Calculated properties

monoclinic Zn$_{3}$WN$_{4}$ (space group No. 6); MACE-MPA-0 (machine-learned potential); volume per atom 13 Å³ per atom
wurtzite CdSe (space group No. 186); PBE+D3; theoretical E$_{g}$ 0.6 eV; vs lab value: band gap = 1.74 eV (300 K)
hexagonal Lu$_{2}$InGaSe$_{6}$ (space group No. 187), under 3 GPa; DFT-PBEsol; volume per atom 25 Å³ per atom
rhombohedral ordered GeS$_{0.5}$Se$_{0.5}$ (space group No. 166); DFT-PBE; compression modulus 61 GPa
trigonal Ba$_{2}$SrO$_{3}$ (space group No. 164); DFT-PBEsol; effective mass of electrons 0.48 mₑ
MgSc2C2 (space group P-6m2), +1% biaxial strain in the (0001) plane; revTPSS (remark: doubtful: the gap is so narrow that the bands may be crossed or inverted); theoretical minimum vertical band gap 0.086 eV
tetragonal Ge$_{2}$SiN$_{4}$ (space group No. 122); PET-MAD-S 1.6 (machine-learned potential); E$_{f}$ -0.5 eV per atom
hexagonal Ba$_{3}$GaPO$_{7}$ (space group No. 186); SevenNet-0 (machine-learned potential); E$_{f}$ -2.6 eV per atom
KSr2AsI2 (space group P-6m2), on the lattice of RbSr2AsI2; rSCAN; theoretical E$_{g}$ 1.2 eV
PbCdSe2 (space group R-3m); DFT-r2SCAN; E$_{f}$ -0.7 eV per atom
tetragonal Pb$_{2}$TiNbO$_{6}$ (space group No. 123), under 10 GPa; rev-vdW-DF2; volume per atom 13 Å³ per atom
tetragonal Pb$_{2}$HfTiO$_{6}$ (space group No. 99); MACE-MPA-0 (machine-learned potential) (remark: without LO-TO splitting); ω$_{max}$(Γ) 776 1/cm
CuCdPb2O4 (space group P4mm, No. 99); rev-vdW-DF2; theoretical E$_{g}$ 0.0 eV
InCuGa2O4 (space group P-6m2); DFT (LDA); E$_{f}$ -1.6 eV per atom
monoclinic GeSiN$_{2}$O (space group No. 9), +2% strain along [010], no Poisson relaxation; HSE06@PBE; theoretical minimum vertical band gap 5.300 eV
rhombohedral Zr$_{2}$Fe$_{2}$AsI (space group No. 160), under 2.5 GPa; DFT-PBE; volume per atom 18 Å³ per atom
NiAs-type BaO (space group No. 194), ε$_{biax}$ = +1% in the (0001) plane, all other strains zero; DFT-r2SCAN; wavenumber of the lowest-lying optical phonon at the Brillouin zone centre (negative if imaginary) 75.93 1/cm; ⟨ε$_{∞}$⟩ 4.150; long-wavelength index of refraction (isotropic average) 2.037; extraordinary minus ordinary refractive index 0.040; vs lab value: unstrained BaO (Fm-3m): electronic permittivity = 3.9 (square of refractive index), refractive index = 1.98 (at 589 nm, made by fusion)
tetragonal ordered Sn$_{0.125}$Si$_{0.875}$ (space group No. 115); GW (G₀W₀@PBE); theoretical E$_{g}$ 0.8 eV
orthorhombic ordered GaP$_{0.25}$As$_{0.75}$ (space group No. 25); DFT (LDA); orientationally averaged effective hole mass (harmonic average) 0.117 mₑ
monoclinic Sn$_{3}$GeSi$_{2}$N$_{8}$ (space group No. 6), -0.75% uniaxial strain parallel to [010]; optB88-vdW; theoretical E$_{g}$ 1.1 eV
trigonal ordered Sn$_{0.25}$Si$_{0.75}$C (space group No. 156), +2.25% (0001) biaxial strain; HSE06@PBE; theoretical minimum vertical band gap 3.632 eV
Ta4NbC5 (space group R-3m), +3% biaxial strain in the (0001) plane; DFT (LDA); relative change in the (0001) interplanar spacing -2.187 %
cubic Cu$_{3}$HgC (space group No. 221), -2.4% (001) biaxial strain; MACE-MPA-0 (machine-learned potential); ΔE vs. the undeformed cell 10.53 meV atom⁻¹; mean in-plane stress (negative in compression) -5.858 GPa
orthorhombic In$_{2}$GaPAs$_{2}$ (space group No. 71); PET-OMat-S (machine-learned potential); wavenumber of the lowest-lying optical phonon at the Brillouin zone centre (negative if imaginary) -125.7 1/cm